intermetallic Ca5CuGa4 in P4/mmm / r2SCAN / ε_2^inter(0.5 eV) 50 / ε_2^inter(0.75 eV) 27 / ε_2^inter(1 eV) 17 / ε_2^inter(1.25 eV) 15 / ε_2^inter(1.5 eV) 17 / ε_2^inter(2 eV) 8.9
PuBrF6 in C2/m / r2SCAN+rVV10 / average Bader volume per Pu atom 14.7 Å³ / average Bader volume per Br atom 32.5 Å³ / average Bader volume per F atom 14.8 Å³
Fr2P2S6 in Immm / r2SCAN+rVV10 / hull distance 0.0 meV atom⁻¹ / ρ_calc 3.75 g/cm³ / DFT+SOC formation energy -0.820 eV atom⁻¹
CrCsAs2O7 in P21/c / r2SCAN+U / mean Bader effective charge Q_B of Cs 0.90 e / mean Bader effective charge Q_B of Cr 2.00 e / mean Bader effective charge Q_B of As 2.84 e / mean Bader effective charge Q_B of O -1.23 e
TlPdS2O8 in P-1 / r2SCAN / n(S 3p) per atom summed over filled states 1.2 / centre of gravity of the occupied S 3p states with respect to the top of the valence band -6.84 eV / n(O 2p) per atom summed over filled states 4.8 / centre of gravity of the occupied O 2p states with respect to the top of the valence band -3.71 eV
Ra2Cu(OH)6 in P21/c / r2SCAN / minimum oxygen–hydrogen bond distance d_min 0.97 Å / minimum copper–oxygen bond distance d_min 1.95 Å / minimum radium–oxygen bond distance d_min 2.74 Å
Er2NiSn6 in Cmmm / r2SCAN / C44 40.9 GPa / C55 61.2 GPa / C66 45.7 GPa
intermetallic SrPd2InGa in P4/nmm / r2SCAN / n(Ga 4s) per atom summed over filled states 1.4 / occupied Ga 4s band center relative to the Fermi level -6.54 eV / n(Ga 4p) per atom summed over filled states 2.3 / occupied Ga 4p band center relative to the Fermi level -2.61 eV
calcium magnesium platinum germanide (Ca2MgPt3Ge4) in P-4m2 / r2SCAN / K_0 101 GPa
intermetallic W5Cr in Cmmm / r2SCAN / zz component of the Cr electric-field-gradient tensor in its principal axis system 1.01 ×10²¹ V/m² / quadrupole asymmetry parameter for chromium 0.05 / modulus of the chromium nuclear quadrupole coupling e²Qq/h 3.66 MHz / highest Cr NQR frequency 1.83 MHz
potassium silver scandium chloride (KAgScCl6) in C2 / HSE06 / computed band gap E_g 1.54 eV
In(IO3)2(OH)·H2O in P-1 / r2SCAN+rVV10 / shear elastic modulus 20.5 GPa / Young's modulus 50.7 GPa / Poisson's ratio σ 0.24 / ρ_calc 4.76 g/cm³ / bulk modulus B 25.5 GPa / A^U 2.2
TlMnBrCl2 in P4/mmm / r2SCAN+U+rVV10 shifted to the HSE06 gap / n(0) 2.02 / electronic dielectric constant 4.08 / refractive index at a wavelength of 589 nm 2.08 / long-wavelength birefringence 0.025 / 589 nm birefringence 0.030 / Abbe coefficient 24
C14H20O4 in P-1 / r2SCAN+rVV10 / ΔE(VB1–VB2) 0.14 eV
barium tin germanide (BaSn3Ge) in Cm / r2SCAN / n(Ge 4s) per atom summed over filled states 1.6 / occupied Ge 4s band center relative to the Fermi level -8.27 eV / n(Ge 4p) per atom summed over filled states 2.8 / occupied Ge 4p band center relative to the Fermi level -3.42 eV
rubidium sodium titanium oxide (Rb3NaTiO4) in P21/c / r2SCAN / E_form -2.26 eV atom⁻¹
palladium gold germanide (Pd4Au3Ge) in I4/mmm / r2SCAN / ε_1 at 633 nm -6.9 / imaginary part of the dielectric function at 633 nm 18
intermetallic Ba12Au6In in Im-3 / r2SCAN / V/N 41.0 Å³ per atom
intermetallic ScPt2Sn in Pmmn / r2SCAN / plasma energy 4.53 eV / root mean square (RMS) electron velocity on the Fermi surface 5.35 ×10⁵ m/s / λ × ρ_0 13.8 ×10⁻¹⁶ Ω m² / smallest principal plasma frequency 3.25 eV / maximum plasma frequency 5.25 eV / best-axis ρλ 11.0 ×10⁻¹⁶ Ω m²
Mg2Rh5AlSi2 in P4/mbm / r2SCAN / ρλ along the worst axis 52.7 ×10⁻¹⁶ Ω m²
intermetallic Nb5WMo6 in Immm / r2SCAN / ρλ along the worst axis 8.38 ×10⁻¹⁶ Ω m²
Ca2CuAg3 in Fmmm / r2SCAN / average Bader volume per Ca atom 14.7 Å³ / average Bader volume per Cu atom 22.0 Å³ / average Bader volume per Ag atom 27.7 Å³
C14H18Cl3NO2S in P21 / r2SCAN+rVV10 shifted to the HSE06 gap / principal refractive index at 589 nm (axis close to the bc-plane normal) 1.68 / refractive index n_b at 589 nm 1.72 / refractive index at 589 nm at 3° to the c axis 1.77
NaZn(SO4)F in C2/c / r2SCAN / zz component of the Na electric-field-gradient tensor in its principal axis system -1.48 ×10²¹ V/m² / quadrupole asymmetry parameter for sodium 0.98 / modulus of the sodium nuclear quadrupole coupling e²Qq/h 3.71 MHz / highest Na NQR frequency 2.13 MHz / zz component of the Zn electric-field-gradient tensor in its principal axis system -6.26 ×10²¹ V/m² / quadrupole asymmetry parameter for zinc 0.41